crystal & space group & system & functional & formation energy from the elements [eV per atom] & experimental value \\
\hline
CaNi$_2$Si & P6$_3$/mmc & - & PBE & -0.5 & - \\
barite-type barium manganate(VI) & - & - & r2SCAN & -2.2 & formation enthalpy = -282 kcal/mol, or -2.04 eV/atom \\
LiBaVS4 & I222 & - & PBE & -1.3 & - \\
Ta4C3Sb2 & P-3m1 & no spin & r2SCAN+rVV10 & -0.5 & - \\
KNaZnPb & Pmmn & - & r2SCAN+rVV10 & -0.1 & - \\
NIO$_3$ & Pnma & - & r2SCAN+rVV10 & -0.2 & - \\
Rb$_5$Pb$_2$Cr$_4$O$_8$ & Cm & - & r2SCAN+rVV10 & -1.8 & - \\
Ni$_7$Pt$_5$Ge$_6$ & Amm2 & spin-unpolarized & r2SCAN & -0.3 & - \\
LaZr2S4 & P2/m & - & r2SCAN & -2.0 & - \\
dicobalt trioxide (Co$_2$O$_3$) & R$\bar{3}$ & - & r2SCAN+U & -1.1 & - \\
La$_2$Pt$_3$Ge$_5$ & Ibam & - & r2SCAN & -0.9 & - \\
copper(II) sulphide (CuS) & P$\bar{3}$m1 & - & r2SCAN+rVV10 & -0.1 & CuS (P63/mmc): formation enthalpy = -0.275 eV/atom (298 K) \\
RbNaIn$_2$O$_4$ & P2/m & - & r2SCAN & -1.7 & - \\
magnesium disulfate (MgS$_2$O$_7$) & C2 & - & HSE06 & -1.7 & - \\
Cs$_3$YFe$_2$O$_6$ & P$\bar{3}$m1 & - & r2SCAN+U & -2.0 & - \\
Eu2Ni3Si5 & Ibam & - & PBE & -0.7 & - \\
Rb$_2$LiScBr$_6$ & Fm$\bar{3}$m & - & r2SCAN & -2.0 & - \\
NaZnBi & P4/nmm & - & r2SCAN & -0.3 & - \\
(PCl$_3$)(P$_4$O$_9$) & R3m & - & r2SCAN+D4 & -1.7 & - \\
LaYNiO4 & Cmc21 & - & r2SCAN+U & -3.0 & - \\
LaSiI & P$\bar{3}$m1 & - & r2SCAN+rVV10 & -1.3 & - \\
caesium nickel chloride (CsNiCl$_3$) & P6$_3$/mmc & - & HSE06 & -1.7 & - \\
RbTbCdTe3 & Cmcm & - & r2SCAN & -1.3 & - \\
LiNiFeO3 & R3m & - & r2SCAN & -1.6 & - \\
As & P-3m1 & - & r2SCAN+rVV10 & 0.2 & As (yellow): formation enthalpy = 15 kJ/mol (298 K) \\
CuMn$_2$Cl$_6$ & C2/m & - & r2SCAN+U & -1.3 & - \\
rhombohedral KTi4C2O3 & R-3m, No. 166 & - & r2SCAN & -2.0 & - \\
CuBe2 & Fd-3m & - & r2SCAN & -0.1 & - \\
Ce3ZrO8 & P4/mmm & - & r2SCAN & -3.7 & - \\
LiCo2O4 & P2/m & - & r2SCAN & -1.5 & - \\
Rb$_2$NiMnBr$_6$ & I4/m & - & r2SCAN+U+rVV10 & -1.4 & - \\
GaAlTe$_3$ & Cc & - & r2SCAN+rVV10 & -0.4 & - \\